{"formula": "MgNiO3", "sg": "R-3", "xc": "r²SCAN+U + spin-orbit coupling", "intrinsic carrier concentration at 900 K [cm^-3]": 3.7e+16}
{"formula": "Ag2GeTe3", "sg": "Cmc2_1", "xc": "r²SCAN + spin-orbit coupling", "remark": "The undoped crystal's own electrons and holes change the coefficient by 10 μV/K or more up to 10¹⁸ per cm³ at 300 K, up to 10¹⁹ at 600 K and up to 10²⁰ at 900 K, and the second set's often at heavier doping and lower temperature too. Those values, of which some even have their sign reversed, hang on the gap, and on giving electrons and holes the same relaxation time. r2SCAN usually makes a gap too narrow. HSE06 gives these bands a gap of 0.44 eV", "intrinsic carrier concentration at 300 K [cm^-3]": 1.7e+17, "intrinsic carrier concentration at 600 K [cm^-3]": 5.1e+18, "intrinsic carrier concentration at 900 K [cm^-3]": 2.9e+19}
{"formula": "In2S6Zn3", "sg": "P3m1", "xc": "HSE06 + spin-orbit coupling", "intrinsic carrier concentration at 600 K [cm^-3]": 2.2e+16, "intrinsic carrier concentration at 900 K [cm^-3]": 4.5e+17}
{"formula": "As2CdK4", "sg": "R-3m", "xc": "r²SCAN + spin-orbit coupling", "remark": "The undoped crystal's own electrons and holes change the coefficient by 10 μV/K or more up to 10¹⁹ per cm³ at 900 K, and the second set's often at heavier doping and lower temperature too. Those values, of which some even have their sign reversed, hang on the gap, and on giving electrons and holes the same relaxation time. r2SCAN usually makes a gap too narrow. HSE06 gives these bands a gap of 1.28 eV", "intrinsic carrier concentration at 600 K [cm^-3]": 7.2e+15, "intrinsic carrier concentration at 900 K [cm^-3]": 3.3e+17}
{"formula": "BiCuOTe", "sg": "P4/nmm", "xc": "r²SCAN + spin-orbit coupling", "remark": "The undoped crystal's own electrons and holes change the coefficient by 10 μV/K or more up to 10²⁰ per cm³ at 300 K, up to 10²⁰ at 600 K and up to 10²¹ at 900 K, and the second set's often at heavier doping and lower temperature too. Those values, of which some even have their sign reversed, hang on the overlap, and on giving electrons and holes the same relaxation time. r2SCAN can close a real gap. HSE06 gives these bands a gap of 0.20 eV", "intrinsic carrier concentration at 300 K [cm^-3]": 4.2e+19, "intrinsic carrier concentration at 600 K [cm^-3]": 1.1e+20, "intrinsic carrier concentration at 900 K [cm^-3]": 2.2e+20}
{"formula": "BiS2Tl", "sg": "R-3m", "xc": "r²SCAN + spin-orbit coupling", "remark": "The undoped crystal's own electrons and holes change the coefficient by 10 μV/K or more up to 10¹⁸ per cm³ at 300 K, up to 10¹⁹ at 600 K and up to 10¹⁹ at 900 K, and the second set's often at heavier doping and lower temperature too. Those values, of which some even have their sign reversed, hang on the gap, and on giving electrons and holes the same relaxation time. r2SCAN usually makes a gap too narrow. HSE06 gives these bands a gap of 0.27 eV", "intrinsic carrier concentration at 300 K [cm^-3]": 1e+17, "intrinsic carrier concentration at 600 K [cm^-3]": 1.4e+18, "intrinsic carrier concentration at 900 K [cm^-3]": 6.1e+18}
{"formula": "CdHg2SSe2", "sg": "Cmc2_1", "xc": "r²SCAN + spin-orbit coupling", "remark": "The undoped crystal's own electrons and holes change the coefficient by 10 μV/K or more up to 10¹⁹ per cm³ at 300 K, up to 10¹⁹ at 600 K and up to 10²⁰ at 900 K, and the second set's often at heavier doping and lower temperature too. Those values, of which some even have their sign reversed, hang on the gap, and on giving electrons and holes the same relaxation time. r2SCAN usually makes a gap too narrow. HSE06 gives these bands a gap of 0.54 eV", "intrinsic carrier concentration at 300 K [cm^-3]": 2.2e+17, "intrinsic carrier concentration at 600 K [cm^-3]": 1.8e+18, "intrinsic carrier concentration at 900 K [cm^-3]": 5.5e+18}
{"formula": "Cd4TeSe3", "sg": "R3m", "xc": "HSE06 + spin-orbit coupling", "intrinsic carrier concentration at 600 K [cm^-3]": 2.1e+16, "intrinsic carrier concentration at 900 K [cm^-3]": 3e+17}
{"formula": "ScSe2", "sg": "C2/m", "xc": "HSE06 + spin-orbit coupling", "intrinsic carrier concentration at 900 K [cm^-3]": 1.9e+15}
{"formula": "Ag6GeO4(SO4)", "sg": "I41/amd", "xc": "r²SCAN + spin-orbit coupling", "remark": "The undoped crystal's own electrons and holes change the coefficient by 10 μV/K or more up to 10²⁰ per cm³ at 300 K, up to 10²⁰ at 600 K and up to 10²¹ at 900 K, and the second set's often at heavier doping and lower temperature too. Those values, of which some even have their sign reversed, hang on the gap, and on giving electrons and holes the same relaxation time. r2SCAN usually makes a gap too narrow. HSE06 gives these bands a gap of 0.78 eV", "intrinsic carrier concentration at 300 K [cm^-3]": 2e+19, "intrinsic carrier concentration at 600 K [cm^-3]": 5.7e+19, "intrinsic carrier concentration at 900 K [cm^-3]": 1.1e+20}
{"formula": "AgGeInSe4", "sg": "I-4", "xc": "r²SCAN + spin-orbit coupling", "intrinsic carrier concentration at 900 K [cm^-3]": 1.8e+16}
{"formula": "CaB2C2", "sg": "I4/mcm", "xc": "HSE06 + spin-orbit coupling", "intrinsic carrier concentration at 600 K [cm^-3]": 7.9e+15, "intrinsic carrier concentration at 900 K [cm^-3]": 3.7e+17}